First-principles data

## trigonal TiRbCsBr₆ (space group P312, No. 149)
r²SCAN+SOC results
valence spin splitting: 34 meV
conduction spin splitting: 0.00 meV

## tetragonal CuAt (space group I4/m, No. 87)
r²SCAN+SOC results
valence spin splitting: 0.00 meV
valence spin splitting coefficient α: 0.00 eV Å
conduction spin splitting: 0.00 meV
conduction spin splitting coefficient α: 0.00 eV Å

## C10H8ClCuN2S (space group P-1)
r²SCAN+SOC results
valence spin splitting: 0.00 meV
valence spin splitting coefficient α: 0.00 eV Å
conduction spin splitting: 0.00 meV
conduction spin splitting coefficient α: 0.00 eV Å

## monoclinic SiPO₅H (space group C2/c, No. 15)
r²SCAN+SOC results
valence spin splitting: 0.00 meV
valence spin splitting coefficient α: 0.00 eV Å
conduction spin splitting: 0.00 meV
conduction spin splitting coefficient α: 0.00 eV Å